First-principles data

DFT (PBEsol) run on Cu2ZnGeS2Se2 (Pmn2_1), (010) surface, thickness t = 13.2 Å finished: E_surf = 0.23 J/m2
r2SCAN meta-GGA run on Sr6SeTe5 (C2/m), Bi_Te defect (site 1 of 3), sublattice concentration 1/15 finished: substitution energy E_sub = 2.91 eV
DFT (PBEsol) run on TbFe2Si2 (I4/mmm), neutral N_i defect, 25 atoms per supercell (remark: not the ground state) finished: D(E) averaged from about 0.4 eV below to about 0.4 eV above E_F = 1.652 states/eV per atom, spin polarization near E_F = -57.50 %, total magnetization of the cell = 30.75 μ_B, max. atomic spin moment m_s = 5.959 μ_B
HSE06 hybrid DFT run on ScNi4Cu (F-43m), neutral V_Ni defect, 24 atoms per supercell (remark: doubtful: the cells may be in different spin or electronic states, so their differences needn't come from the stated change) finished: D(E) averaged from about 0.4 eV below to about 0.4 eV above E_F = 0.304 states/eV per atom
HSE06 hybrid DFT run on RbLi2F3 (Immm), (100) surface, thickness t = 9.6 Å finished: avg. NN distance r_NN = 2.034 Å, distance between the top and bottom atomic planes of the slab = 7.899 Å, shortest interatomic contact = 1.799 Å
r²SCAN+D3(BJ) run on Sn2TiS4Se2 (C2/m) finished: bulk elastic modulus = 35 GPa
DFT-LDA run on Si3GeSn2 (P3m1) finished: D(E) averaged from about 0.4 eV below to about 0.4 eV above E_F = 0.180 states/eV per atom
HSE06 hybrid DFT run on vanadium (Pm-3n), neutral O_i defect, 32 atoms per supercell finished: D(E) averaged from about 0.4 eV below to about 0.4 eV above E_F = 0.657 states/eV per atom
r2SCAN meta-GGA run on Al3Ga2NP4 (P1) (remark: doubtful) finished: effective mass of electrons = 0.32 m0
BEEF-vdW run on Zr3In2Al (P4/mmm), (110) surface, thickness t = 8.7 Å finished: D(E) averaged from about 0.2 eV below to about 0.2 eV above E_F = 1.038 states/eV per atom
r2SCAN meta-GGA run on Y6CuBi2 (P31m), In_Bi defect, sublattice concentration 1/6 finished: spin polarization near E_F = 16.65 %, max. atomic spin moment m_s = 0.542 μ_B
PET-MAD-S 1.6 (machine-learned potential) run on L12-ordered Au3Cu, Cd_Au defect, sublattice concentration 1/24 finished: substitution energy E_sub = -0.27 eV
LC-ωPBE run on beta-beryllia, As_O defect, sublattice concentration 1/16 (remark: doubtful) finished: calculated largest spacing between adjacent energy levels near the Fermi level = 7.341 eV; vs experiment: undoped BeO (P63mc): band gap = 10.6 eV
HSE06 hybrid DFT run on PuPt (Cmcm), neutral V_Pu defect, 24 atoms per supercell finished: D(E) averaged from about 0.4 eV below to about 0.4 eV above E_F = 0.476 states/eV per atom, spin polarization near E_F = 22.45 %, total magnetization of the cell = 57.99 μ_B, max. atomic spin moment m_s = 4.811 μ_B
r²SCAN+SOC run on TaNb2Ge2 (P4/mbm), Al_Ge defect, sublattice concentration 1/12 (remark: doubtful: it includes the strain energy of another functional's geometry) finished: substitution energy E_sub = -0.08 eV
r2SCAN meta-GGA run on paramontroseite vanadium dioxide, Cl_O defect (site 1 of 2), sublattice concentration 1/16 finished: unit cell dimension a = 9.666 Å, b-axis lattice constant = 2.896 Å, lattice constant c = 4.928 Å, average of the 3 shortest interatomic distances from the doping site = 2.359 Å, change in cell volume per atom = 8.764 %
HSE06 hybrid DFT run on ordered Ge2.5Si4.5C (Pm), neutral V_Si defect (site 8 of 9), 32 atoms per supercell finished: calculated HOMO-LUMO gap = 0.000 eV
r²SCAN+D3(BJ) run on LuHCl (R-3m), freestanding sheet, 2-layer finished: energy of cleavage = 0.27 J/m2
HSE06 hybrid DFT run on ordered Sn0.5Ge0.5 (Pmma), (001) surface, hydrogen-terminated film, 12.3 Å thick (remark: doubtful: it includes the strain energy of another functional's geometry) finished: γ (relative to bulk and molecular H2) = 0.808 J/m2
r²SCAN+SOC run on LaRh2P2 (I4/mmm), (100) surface, thickness t = 8.3 Å finished: E_vac − E_F = 4.05 eV
HSE06 hybrid DFT run on Mg5La4Y (P4/mmm), (101) surface, 11.4 Å film finished: E_vac − E_F = 2.94 eV
TASK run on tetragonal silver indium diselenide, Re_Ag defect, sublattice concentration 1/10 (remark: doubtful: the moment doesn't fit the electron count, so bands are partly filled on this k-mesh) finished: total magnetization of the cell = 1.75 μ_B, max. atomic spin moment m_s = 0.990 μ_B
DFT (PBEsol) run on YZrZn2 (Fm-3m) finished: enthalpy of formation = -0.26 eV atom⁻¹
OFR2 run on PdAg (P-6m2) finished: enthalpy of formation = -0.05 eV atom⁻¹